DFT results

At the DFT (r2SCAN) level, zinc-site aluminum in ZnNaK2F6 (I4/m, no. 87) (1 in 4) shows an average DOS within approximately ±0.4 eV of the Fermi level of 0.456 states/eV per atom.

According to DFT (LDA), Mo6SnSe8 (R-3) has an average DOS within approximately ±0.4 eV of the Fermi level of 0.462 states/eV per atom.

At the DFT (r2SCAN) level, FeNb3Ta2 (Cm, no. 8) shows a ρ_calc of 11.38 g/cm^3, a mean nearest-neighbor separation of 2.754 angstrom, a length of lattice vector a of 10.25 angstrom, a cell length b of 3.271 angstrom, a c-axis length of 6.387 angstrom and a β angle of the conventional unit cell of 108.3 deg.

According to DFT (PBEsol), a neutral Ga vacancy in IrZnGa (P-62m) (27-atom cell) has an average DOS within approximately ±0.4 eV of the Fermi level of 0.379 states/eV per atom.